First-principles data

* amorphous In-Zn oxide (In:Zn = 1:5), Zn atom (bonded to 4 O; 3.56 Å from the defect) at interstitial H (charge -1; as a hydroxyl; nearest metals Zn at 2.4 Å, Zn at 2.4 Å, Zn at 2.6 Å, Zn at 2.8 Å and In at 2.9 Å): HSE06 on r2SCAN geometries (remark: such values missed their lab check; a learned potential made the glass; it may ionize in a larger cell; metals trap two of the electrons, and in HSE06 such forms are almost never as stable as charge +1) ⁶⁷Zn NQCC (C_Q) 19.3 MHz
* OH-covered wurtzite ZnO(0001) with 5.6 bridging OH groups per nm², reaction O-H* + Zn(acac)2 → O-Zn(acac)* + Hacac (first ligand exchange), 1.08 nm² surface cell: ωB97M-V//r2SCAN+rVV10 (remark: not checked against measurements; a bond of the adsorbed molecule has already changed; the polar slab has an unscreened field) ΔE_ads before reaction (negative if bound) -2.28 eV
* YF3(010) slab, reaction Y(HCOO)3* → Y vacancy + Y(HCOO)3(g) at a top Y atom (originally bonded to 8 F), 1.66 nm² surface cell: rev-vdW-DF2//r2SCAN+rVV10 (remark: not checked against measurements; a state may be metastable) desorption energy of the volatile etch product 5.35 eV
* clean InAs(110), reaction As(CH3)3(g) → As(CH3)2* + CH3* (dissociative adsorption; As(CH3)2 goes to the As atom and CH3 to the In atom) at two bonded surface atoms (bare In and bare As), 1.57 nm² cell: r2SCAN+rVV10 As-As bond length of the newly formed bond in the product 2.45 Å, C-In internuclear distance across the new bond in the optimized product structure 2.17 Å
* β-Si3N4(0001) with 6.0 × 10¹⁴ OH/cm² and 6.0 × 10¹⁴ NH/cm², etch step (*N)2SiF2 + HCl(g) → (*N)SiClF2 + *NH (HCl breaking the Si-N back bond; once the site has reacted with 1 HF; the site also has a dative bond to *NH2), 1.50 nm² surface cell: r2SCAN+rVV10 (remark: not checked against measurements; other bonds change too; the surface is metastable, as it has a lower form) reaction energy E_rxn of product formation at the best site located, referenced to infinitely separated reactants -1.25 eV
* Si2H6 adsorbed on Si(111), with one CH3 on each top Si atom, coverage 0.87 per nm², intact: RPBE-D3//r2SCAN+rVV10 (remark: not checked against measurements) adsorption energy (negative if bound) -0.22 eV
* HfZrO4 (Pc), La on Hf's site next to Ti on Hf's site, polar orthorhombic phase, Hf and Zr in alternate (001) planes, charge 0, spin 1/2, about C1 symmetry, nucleus: O with 1 Hf at 2.13 Å, 1 Ti at 2.16 Å, 1 O at 2.23 Å and 1 Zr at 2.26 Å, with the most spin: DFT-HSE06 (remark: a lower, rearranged state exists) PAW-sphere p spin population of the atom 0.524 electrons
* single Hf adatom at an A step (with a square microfacet) of Ir(111): transition-state theory on PBEsol with r2SCAN+rVV10's prefactor (remark: the same calculation in r2SCAN+rVV10 missed its lab check on barriers) jump rate per path over the step edge to the lower terrace at 25 °C 0.00015 s⁻¹, jump rate per path over the step edge to the lower terrace at 100 °C 0.26 s⁻¹, jump rate per path over the step edge to the lower terrace at 250 °C 1300 s⁻¹, jump rate per path over the step edge to the lower terrace at 400 °C 150000 s⁻¹
* gaseous LaCl3(CO), name: carbonyltrichlorolanthanum: ωB97M-V without VV10//ωB97X-D3(BJ) dipole moment 0.54 D
* a-InGaZnO (In:Ga:Zn = 1:3:6), Zn atom (with a share of the trapped electrons; neighbours O at 1.95, 2.06 and 2.10 Å; nearest metal Zn at 2.42 Å; 2.85 Å from the defect) at interstitial H (charge -1; as a hydroxyl; nearest metals Zn at 2.6 Å, Zn at 2.7 Å, Zn at 2.9 Å, Ga at 3.0 Å and In at 3.2 Å): LAK on r2SCAN geometries (remark: such values missed their lab check; a learned potential made the glass; it may ionize in a larger cell; metals trap two of the electrons, and in HSE06 such forms are almost never as stable as charge +1) ⁶⁷Zn NQCC (C_Q) -20.9 MHz, quadrupolar asymmetry parameter ηQ 0.71
* cassiterite (SnO2), substitutional Zn on the Sn site adjacent to substitutional Zn on the Sn site (Zn(Sn)–Zn(Sn)), charge -3, spin 1/2, about Cs symmetry, nucleus: Sn with 6 O at 2.00 to 2.08 Å, 4.66 Å from the atom with the most spin: PBEsol on HSE06 geometries (remark: a mean over unlike nuclei or directions; another electronic state than HSE06's; the isotropic part lacks core polarization) ¹¹⁹Sn isotropic hyperfine parameter 14.4 MHz, anisotropic ¹¹⁹Sn hyperfine coupling constant b (A∥ = a + 2b) -2.90 MHz
* bilayer of α-In2Se3-type Al2Te3 (fourfold side up) on α-In2Se3-type Al2Te3 (fourfold side down) in AbBcA AcBbA stacking, stacking listed bottom to top, anions in uppercase: DFT (LDA) (remark: not checked against measurements) energy referenced to the AbBcA BaCcB stacking order 87.13 meV per unit cell, interlayer distance between facing atomic planes 4.123 Å
* gas-phase abstraction Sc(MeCp)3 + CH3 → Sc(cyclo[C(CH2)CHCHCHCH])(MeCp)2 + CH4: PBE0-D3(BJ)//ωB97X-D3(BJ) (remark: the same calculation in ωB97M-V missed its lab check on activation energies) doublet TS enthalpy relative to isolated reactants (T = 298 K) 21.7 kJ/mol
* 2H-WSe2 (P63/mmc), Cl on Se's site, net spin 0 μB at charge +1 and 1 μB at charge 0: HISS (remark: such values missed their lab check) FWHM at 0 K of the luminescence from hole capture by a centre of charge 0 0.22 eV
* bixbyite In2O3, substitutional Li on the In site (Li(In)), charge 0, C2 symmetry, local vibrational mode: the highest of 3, mainly a stretch of O-O: PBEsol at r2SCAN's lattice (remark: its lab check passed, but had no case like this) harmonic frequency calculated in the 80-atom host supercell with one k-point 804 1/cm
* interstitial O in amorphous InGaZnO4 of low density (5.53 g/cm³): HISS (remark: a learned potential made the glass; not checked against measurements, and a related check on crystals missed) standard deviation of the (0/-2) charge transition level over sites 0.28 eV, standard deviation across defect sites of the 0/-2 thermodynamic transition level measured from the valence band edge 0.33 eV
* dissociation step *SiH3SiH → *SiH3 + *SiH on the (0001) facet of Ti5Si3 terminated by both Si and Ti: rev-vdW-DF2 (remark: the program warned about an electronic state; an earlier saddle may be higher) breaking Si–Si bond length in the transition state 2.90 Å, ν‡ (magnitude of the imaginary frequency, fixed slab) 40 1/cm, Bader charge on the adsorbate in the transition state (net) -0.92 e, ΔE_ZPE‡ for the forward reaction -0.03 eV
* first transition state in the aqueous cleavage of the Si-O bond of SiF3-OAl(OH)2(H2O) (a cluster model of a silicate of Al) by F⁻, 3 further explicit waters, etchant at 1 mol/L, associative path; at this point: Si-F forms: ωB97M-V/SMD//B3LYP-D4 Wiberg bond order (WBO) of the silicon–oxygen bond to the leaving group 0.86, q_IAO(central Si) 2.07 e, net atomic charge of the leaving O from IAO population analysis -1.07 e, Si-F Wiberg bond order (forming bond) 0.18
* bare Fe(100) slab, recoil ejection of Fe from the surface, outermost Fe pushed directly away from the surface along its normal, 9 Fe-Fe bonds holding it, 0.65 nm² cell at 0 K: DFT-r2SCAN (remark: this method missed its lab check on differences between elements' cohesive energies) energy to remove a neutral Fe atom to infinity without relaxation 5.42 eV
* HCO on Si-precovered (17.7 nm⁻²), Si-terminated Mo3Si(110), surface cell area 1.35 nm²: rev-vdW-DF2 (remark: this method missed its lab check on clean surfaces; the surface itself rearranges; the search may have missed a lower arrangement of the layer) formation energy E_f with respect to gaseous CH4, H2O and H2 1.25 eV, ΔE_ads relative to the clean surface (positive = weaker adsorption) -0.25 eV
* borophosphosilicate glass (BPSG) with 3 B and 2 P atoms per 14 Si atoms (Si28B6P4O75 cell), reaction P-O + HCl → P-Cl + H-O of one molecule with one P-O bond, a single P–O bond of 1.57 Å picked for a low-lying TS, where the attacked P has 4 O neighbours and the leaving O has 1 P and 1 Si, inclined at 151° to the bond, at the TS: r2SCAN+rVV10 (remark: the glass is a bond-switching model; other bonds change too; the highest of 3 saddles) imaginary wavenumber ν̃‡ with the spectator glass atoms fixed 199 1/cm, r(P_attacked–O_leaving) 2.21 Å, d(P–Cl) between the attacked atom and the Cl from the molecule 2.03 Å, distance between the Cl of the molecule and the transferred H 3.61 Å, interatomic distance between the departing O and the migrating H 1.50 Å
* pre-reactive complex in the gas-phase reaction of In(CH3)3 with CH3C(O)OH forming In(CH3C(O)O)(CH3)2 and CH4, singlet state: ωB97X-D3(BJ) r(H–C) for the bond made in the reaction 2.04 Å, Mayer bond order for the hydrogen–carbon bond established in the course of the reaction 0.10
* polar orthorhombic HfO2 (Pca21, No. 29), substitutional Zr on the Hf site adjacent to substitutional Y on the Hf site (Zr(Hf)–Y(Hf)), charge +1, spin 1, about C1 symmetry, nucleus: Zr with 7 O at 2.03 to 2.26 Å, part of the defect, 4.37 Å from the atom with the most spin: DD-PBE0 on HSE06 geometries (remark: the electron may be partly the host's own; the isotropic part lacks core polarization) ⁹¹Zr anisotropic hyperfine coupling constant b (A∥ = a + 2b) 0.07 MHz
* diffusion of the pair of substitutional Cl and a vacancy on Si sites along the Σ5 (210)[001] symmetric tilt grain boundary in fluorite NiSi2: RPBE (remark: not checked against measurements) E_seg relative to the same defect in bulk NiSi2 (negative = bound) -1.28 eV